DFT results

CsCl-type RuSi (Pm-3m), neutral Si vacancy, 32-atom cell
functional: r²SCAN
remark: doubtful
density of states within about 0.4 eV of the Fermi level: 0.242 states/eV per atom

ordered TiSi0.75Ge0.25 (Cmmm, No. 65)
functional: GGA-PBE
density of states within about 0.4 eV of the Fermi level: 0.645 states/eV per atom

In2Mg5 (C2/m, No. 12)
functional: GGA-PBE
density of states within about 0.4 eV of the Fermi level: 0.374 states/eV per atom

ordered Sn0.1Ge0.9 (R3m, No. 160), Sn-site In, 1 in 4
functional: GGA-PBE
density of states within about 0.4 eV of the Fermi level: 0.085 states/eV per atom

Ag5CuSn2 (Pm, No. 6), Sn-site Pb (site 1 of 2), 25% Pb
functional: r²SCAN
density of states within about 0.4 eV of the Fermi level: 0.252 states/eV per atom

beta-MnO2, neutral Mn vacancy, 24-atom cell
functional: GGA-PBEsol
density of states within about 0.4 eV of the Fermi level: 0.480 states/eV per atom
spin polarisation near the Fermi level: -15.09 %
net spin moment of the cell: 3.471 μB
largest spin moment on one atom: 2.249 μB

ordered Mo3Ga0.5Al0.5 (Pm-3, No. 200)
functional: revPBE
density of states within about 0.4 eV of the Fermi level: 0.439 states/eV per atom

GeSiTaTi (Pmm2, No. 25)
functional: GGA-PBEsol
density of states within about 0.4 eV of the Fermi level: 0.512 states/eV per atom